[r²SCAN] Cu2HgSnSSe3 (Aem2): theoretical density = 6.184 g/cc, mean NN distance = 2.395 Å, a-axis length = 8.168 Å, cell length b = 8.240 Å, c-axis length = 11.42 Å
[LDA] PuFe2 (P63/mmc, hexagonal) (remark: doubtful: the cells may be in different spin or electronic states, so their differences needn't come from the stated change): DOS within ~0.4 eV of E_F = 2.439 states/eV per atom
[HSE06] LiYTi2O6 (R3, rhombohedral), +1% uniaxial deformation along [11-20], cell otherwise fixed (remark: doubtful): harmonic mean of the directional hole effective masses = 6.484 m₀
[LAK] CoNiSi4 (Pmmn), +1.5% biaxial strain in the (100) plane: DOS within ~0.4 eV of E_F = 0.183 states/eV per atom